Calculated properties

Q: What does r²SCAN+U give for sodium manganese osmium oxide (Na₂MnOsO₆) (I4/m, no. 87)?
A: The ε2 at 0.5 eV excluding the intraband (Drude) term is 3.3, the ε2 at 0.75 eV excluding the intraband (Drude) term is 3.2, the ε2 at 1 eV excluding the intraband (Drude) term is 2.5, the ε2 at 1.25 eV excluding the intraband (Drude) term is 1.8, the ε2 at 1.5 eV excluding the intraband (Drude) term is 2.1 and the ε2 at 2 eV excluding the intraband (Drude) term is 4.6.